Computed values

- Ti7N8 [Fm-3m, no. 225]: r2SCAN meta-GGA shear elastic modulus 201 GPa, tensile modulus 482 GPa
- monazite-type CaSO4 [P21/c]: r²SCAN+rVV10 shear elastic modulus 29 GPa, tensile modulus 75 GPa; vs experiment: CaSO4 (anhydrite, Cmcm): shear modulus 34 GPa, Young's modulus 79 GPa
- ScCoSi3 [Cmmm, no. 65]: r2SCAN meta-GGA shear elastic modulus 80 GPa, tensile modulus 200 GPa
- Sr2HgTaO6 [P-1]: r²SCAN+D3 shear elastic modulus 46 GPa, tensile modulus 123 GPa
- K4OBr2 [I4/mmm]: r²SCAN+rVV10 shear elastic modulus 10 GPa, tensile modulus 25 GPa
- CaV2O4 [Fddd, no. 70]: r²SCAN+U shear elastic modulus 31 GPa, tensile modulus 85 GPa
- Ti2Ni2In [P4/mbm]: r2SCAN meta-GGA shear elastic modulus 73 GPa, tensile modulus 188 GPa
- Ga2SnSe3 [P63mc, no. 186]: r²SCAN+rVV10 shear elastic modulus 15 GPa, tensile modulus 38 GPa
- Li2PdH3 [Cmcm, no. 63]: r2SCAN meta-GGA shear elastic modulus 40 GPa, tensile modulus 99 GPa
- Be2Ge3O8 [Pmn21, no. 31]: r2SCAN meta-GGA shear elastic modulus 149 GPa, tensile modulus 369 GPa
- LiCuSb [F-43m, no. 216]: GGA-PBEsol shear elastic modulus 28 GPa, tensile modulus 75 GPa
- CaMg2Sb2 [Fdd2, no. 43]: r²SCAN+rVV10 shear elastic modulus 16 GPa, tensile modulus 41 GPa
- TaMoNiB2 [Imm2, no. 44]: r2SCAN meta-GGA shear elastic modulus 206 GPa, tensile modulus 504 GPa
- CuB3SeS3 [Immm]: r2SCAN meta-GGA shear elastic modulus 48 GPa, tensile modulus 122 GPa
- Bi4SiTe7 [P-3m1, no. 164]: r²SCAN+rVV10 shear elastic modulus 21 GPa, tensile modulus 51 GPa
- PtSnSe [R3, no. 146]: r²SCAN+rVV10 shear elastic modulus 63 GPa, tensile modulus 162 GPa
- orthorhombic PMW: r2SCAN meta-GGA shear elastic modulus 59 GPa, tensile modulus 147 GPa
- MgMo2C3 [P63/mmc]: GGA-PBEsol shear elastic modulus 123 GPa, tensile modulus 317 GPa
- Pa2Ru4ZnSn [P4/mmm, no. 123]: r2SCAN meta-GGA shear elastic modulus 38 GPa, tensile modulus 107 GPa
- CoZnGa2 [P42/mnm, no. 136]: r2SCAN meta-GGA shear elastic modulus 66 GPa, tensile modulus 165 GPa
- La4Mg2N4S [P-3m1, no. 164]: r²SCAN+rVV10 shear elastic modulus 66 GPa, tensile modulus 166 GPa
- Ga2Al3SeI9 [P1]: r2SCAN meta-GGA shear elastic modulus 3 GPa, tensile modulus 7 GPa
- Sc8C3S5 [R-3m, no. 166]: r2SCAN meta-GGA shear elastic modulus 93 GPa, tensile modulus 222 GPa
- Cs4AgPO4 [P21/c, no. 14]: r2SCAN meta-GGA shear elastic modulus 9 GPa, tensile modulus 24 GPa